First-principles data

With HSE06, we obtain for K5O2Cl2 (C2/m) a magnitude of the largest O magnetic moment within atomic spheres of 0.50 μB.